Relaxed structures from a DFT study of an uncharged 180° domain wall in a CuInP2S6-type monolayer of CuBiP2Se6; started between two rows of mobile ions, two walls per 4 cells

They can include metastable forms, forms that only their symmetry keeps from distorting, and reference structures, such as a clean host or a free molecule. Many lattices were held, and may come from another functional.

A free-standing sheet (4 Bi, 4 Cu, 8 P and 24 Se atoms), relaxed in r2SCAN+rVV10:
40
Lattice="5.6792 -3.2789 0 22.7168 13.1155 0 0 0 18" pbc="T T F"
Se 15.361 8.719 6.935
Se 18.916 8.77 6.937
Se 5.843 -1.19 7.036
Se 22.884 8.67 6.974
Se 26.625 8.871 6.961
Se 24.573 11.974 6.978
Se 11.082 2.048 7.431
Se 3.854 2.191 7.403
Se 16.612 5.35 7.374
Se 7.555 2.364 7.527
Se 9.639 5.22 7.51
Se 13.251 5.852 7.474
Cu 20.922 9.859 7.488
P 17.072 9.827 7.641
Cu 3.856 -0.133 7.725
P 0.09 -0.024 7.714
P 16.945 3.302 8.017
P 5.675 3.275 8.098
Bi 18.951 6.483 8.765
Bi 13.201 3.319 8.943
Bi 24.67 9.813 9.057
Bi 7.497 -0.02 9.235
P 17.036 9.831 9.902
P 22.783 13.047 9.984
P 16.972 3.345 10.286
Cu 14.994 6.552 10.275
P 11.333 0.025 10.359
Se 4.121 -1.993 10.526
Cu 9.436 3.375 10.512
Se 20.987 7.725 10.472
Se 22.417 10.958 10.49
Se 2.006 0.667 10.626
Se 17.008 7.712 10.597
Se 18.949 10.622 10.569
Se 13.104 1.201 11.026
Se 15.121 4.316 11.022
Se 11.408 4.541 11.039
Se 18.765 4.466 10.964
Se 9.496 1.094 11.062
Se 5.55 1.268 11.064

A free-standing sheet (4 Bi, 4 Cu, 8 P and 24 Se atoms), relaxed in r2SCAN+rVV10:
40
Lattice="5.6792 -3.2789 0 22.7168 13.1155 0 0 0 18" pbc="T T F"
Se 5.393 -1.201 7.212
Se 1.943 -0.791 7.212
Se 4.023 1.992 7.212
Se 11.072 2.078 7.212
Se 7.622 2.488 7.212
Se 9.702 5.271 7.212
Se 16.751 5.357 7.212
Se 13.301 5.767 7.212
Se 15.382 8.55 7.212
Se 22.43 8.635 7.212
Se 18.98 9.046 7.212
Se 21.061 11.829 7.212
P 0 0 7.798
P 5.679 3.279 7.798
P 11.358 6.558 7.798
P 17.038 9.837 7.798
Bi 7.572 0 8.699
Bi 13.251 3.279 8.699
Bi 18.931 6.558 8.699
Bi 24.61 9.837 8.699
P 0 0 10.066
P 5.679 3.279 10.066
P 11.358 6.558 10.066
P 17.038 9.837 10.066
Cu 3.786 0 10.276
Cu 9.465 3.279 10.276
Cu 15.145 6.558 10.276
Cu 20.824 9.837 10.276
Se 7.458 -2.165 10.788
Se 9.504 0.983 10.788
Se 13.137 1.114 10.788
Se 5.755 1.182 10.788
Se 15.183 4.262 10.788
Se 18.816 4.393 10.788
Se 11.434 4.461 10.788
Se 20.863 7.541 10.788
Se 17.113 7.739 10.788
Se 24.495 7.672 10.788
Se 26.542 10.82 10.788
Se 22.793 11.018 10.788

A free-standing sheet (4 Bi, 4 Cu, 8 P and 24 Se atoms), relaxed in PBEsol:
40
Lattice="5.627 -3.2487 0 22.5079 12.995 0 0 0 18" pbc="T T F"
Se 20.803 5.551 6.665
Se 18.766 8.619 6.785
Se 22.779 8.672 6.867
Se 5.856 -1.212 6.998
Se 26.368 8.782 7.039
Se 24.463 11.857 7.122
Se 16.538 5.279 7.196
Cu 20.743 9.716 7.385
Se 9.657 5.104 7.489
P 16.939 9.765 7.461
Se 10.801 1.967 7.576
Se 13.363 5.851 7.591
Se 3.887 1.881 7.744
P 0.146 -0.028 7.757
Se 7.604 2.452 7.771
P 16.876 3.274 7.979
Cu 4.035 -0.443 8.333
P 5.603 3.192 8.285
Bi 18.776 6.43 8.686
Bi 13.069 3.224 8.927
Bi 24.392 9.681 9.073
Bi 7.434 -0.018 9.314
Cu 14.48 6.522 9.667
P 16.844 9.697 9.716
P 0.024 0.008 10.021
P 16.784 3.361 10.243
Se 20.83 7.811 10.229
Se 16.566 7.555 10.256
Se 4.012 -1.745 10.409
Se 18.811 10.338 10.424
P 11.241 0.06 10.539
Se 22.1 10.915 10.51
Cu 9.297 3.33 10.614
Se 1.93 0.718 10.804
Se 14.917 4.373 10.878
Se 11.302 4.485 10.961
Se 18.531 4.465 11.002
Se 13.002 1.322 11.133
Se 9.336 1.069 11.215
Se 5.659 1.299 11.335

A free-standing sheet (4 Bi, 4 Cu, 8 P and 24 Se atoms), relaxed in PBEsol:
40
Lattice="5.627 -3.2487 0 22.5079 12.995 0 0 0 18" pbc="T T F"
Se 5.249 -1.156 7.237
Se 2.002 -0.719 7.237
Se 4.003 1.875 7.237
Se 10.876 2.093 7.237
Se 7.629 2.53 7.237
Se 9.63 5.124 7.237
Se 16.503 5.342 7.237
Se 13.256 5.778 7.237
Se 15.257 8.372 7.237
Se 22.13 8.591 7.237
Se 18.883 9.027 7.237
Se 20.884 11.621 7.237
P 0 0 7.767
P 5.627 3.249 7.767
P 11.254 6.497 7.767
P 16.881 9.746 7.767
Bi 7.503 0 8.661
Bi 13.13 3.249 8.661
Bi 18.757 6.497 8.661
Bi 24.384 9.746 8.661
P 0 0 10.032
P 5.627 3.249 10.032
P 11.254 6.497 10.032
P 16.881 9.746 10.032
Cu 3.751 0 10.246
Cu 9.378 3.249 10.246
Cu 15.005 6.497 10.246
Cu 20.632 9.746 10.246
Se 7.399 -2.104 10.763
Se 9.377 0.962 10.763
Se 5.732 1.142 10.763
Se 13.026 1.144 10.763
Se 15.004 4.211 10.763
Se 11.359 4.391 10.763
Se 18.653 4.393 10.763
Se 20.631 7.46 10.763
Se 16.986 7.64 10.763
Se 24.28 7.642 10.763
Se 26.258 10.708 10.763
Se 22.613 10.888 10.763

A free-standing sheet (4 Bi, 4 Cu, 8 P and 24 Se atoms), relaxed in LDA:
40
Lattice="5.5734 -3.2178 0 22.2937 12.8713 0 0 0 18" pbc="T T F"
Se 15.042 8.669 6.721
Se 18.615 8.503 6.828
Se 5.812 -1.215 6.945
Se 22.588 8.575 6.889
Se 26.116 8.671 7.038
Se 24.25 11.704 7.094
Se 16.342 5.27 7.256
Cu 20.571 9.603 7.396
Se 9.562 5.048 7.534
P 16.798 9.649 7.494
Se 10.673 1.975 7.572
P 0.162 -0.045 7.725
Se 3.844 1.862 7.704
Se 13.257 5.854 7.655
Se 7.554 2.456 7.779
P 16.704 3.268 8.021
Cu 4.003 -0.438 8.253
P 5.542 3.173 8.263
Bi 18.603 6.347 8.73
Bi 12.925 3.212 8.919
Bi 24.186 9.581 9.081
Bi 7.342 -0.022 9.27
Cu 14.339 6.465 9.747
P 16.697 9.604 9.737
P 0.051 0.011 9.979
Se 20.643 7.77 10.221
Se 4.015 -1.681 10.345
P 16.6 3.336 10.275
Se 16.411 7.478 10.296
Se 18.668 10.231 10.428
P 11.104 0.065 10.506
Se 21.884 10.805 10.466
Cu 9.177 3.309 10.603
Se 1.966 0.698 10.744
Se 14.731 4.328 10.906
Se 11.172 4.428 10.962
Se 12.853 1.324 11.111
Se 18.335 4.426 11.055
Se 9.203 1.065 11.172
Se 5.56 1.272 11.279

A free-standing sheet (4 Bi, 4 Cu, 8 P and 24 Se atoms), relaxed in LDA:
40
Lattice="5.5734 -3.2178 0 22.2937 12.8713 0 0 0 18" pbc="T T F"
Se 5.167 -1.132 7.254
Se 2.01 -0.69 7.254
Se 3.971 1.823 7.254
Se 10.74 2.086 7.254
Se 7.583 2.527 7.254
Se 9.544 5.04 7.254
Se 16.313 5.303 7.254
Se 13.157 5.745 7.254
Se 15.118 8.258 7.254
Se 21.887 8.521 7.254
Se 18.73 8.963 7.254
Se 20.691 11.476 7.254
P 0 0 7.767
P 5.573 3.218 7.767
P 11.147 6.436 7.767
P 16.72 9.653 7.767
Bi 7.431 0 8.641
Bi 13.005 3.218 8.641
Bi 18.578 6.436 8.641
Bi 24.152 9.653 8.641
P 0 0 10.021
P 5.573 3.218 10.021
P 11.147 6.436 10.021
P 16.72 9.653 10.021
Cu 3.716 0 10.255
Cu 9.289 3.218 10.255
Cu 14.862 6.436 10.255
Cu 20.436 9.653 10.255
Se 7.335 -2.07 10.746
Se 9.272 0.951 10.746
Se 5.687 1.118 10.746
Se 12.908 1.148 10.746
Se 14.845 4.169 10.746
Se 11.261 4.336 10.746
Se 18.482 4.366 10.746
Se 20.419 7.387 10.746
Se 16.834 7.554 10.746
Se 24.055 7.584 10.746
Se 25.992 10.605 10.746
Se 22.407 10.772 10.746
